HISS predicts that the point defect Pb$_\text{Hf}$ in monoclinic hafnium oxide (M$_{tot}$ = 1 μ_B at q = +1, M$_{tot}$ = 0 μ_B at q = 0) (remark: from an extrapolated curve; such values missed their lab check) has a relaxation energy (charge +1, from the geometry of charge 0) of 1.28 eV and a Huang Rhys factor (charge +1, from the geometry of charge 0) of 41.

HSE06 gives the point defect Cu$_\text{Si}$ in α-quartz silica (space group P3$_{2}$21) (M$_{tot}$ = 4 μ_B at q = +1, M$_{tot}$ = 3 μ_B at q = 0) (remark: the same atoms are lower as another defect; such values missed their lab check) a relaxation energy (charge +1, from the geometry of charge 0) of 1.00 eV, a Huang Rhys factor (charge +1, from the geometry of charge 0) of 28, an effective phonon energy (charge +1, along the +1/0 configuration coordinate) of 26 meV, a relaxation energy (charge 0, from the geometry of charge +1) of 1.26 eV, a Huang Rhys factor (charge 0, from the geometry of charge +1) of 36 and an effective phonon energy (charge 0, along the +1/0 configuration coordinate) of 28 meV.